SiO<sub>2</sub> (amorphous, ordinary density, from bond switching), one Ne atom, at one cell's bottleneck, in a ring of 7 Si and 7 O atoms, centred 2.23 Å from the nearest atom of the undisturbed glass, closest contact Ne to O 2.44 Å; r2SCAN+rVV10 (remark: the glass is a bond-switching model); hop length d over the migration barrier 4.8 Å; max net atomic shift over the hop (glass atoms only) 0.0 Å; single-jump E<sub>a</sub> from the less stable side (coarser settings) 0.40 eV; E<sub>m</sub> of that single hop from its lower-energy site (coarser settings) 0.41 eV